Calculated properties

DD-PBE0 on HSE06 geometries gives the complex formed by a hydrogen interstitial and a hydrogen interstitial in cubic O₃Y₂ (charge +1, spin 1/2, about C1 symmetry, nucleus: Y with 6 O at 2.28 to 2.30 Å and 1 H at 2.44 Å, 2.44 Å from the atom with the most spin) (remark: this charge is never the stable one; the isotropic part lacks core polarization) an isotropic hyperfine constant a of yttrium-89 of 9.01 MHz and an Y-89 axial HFCC b (A∥ = a_iso + 2b) of -0.28 MHz.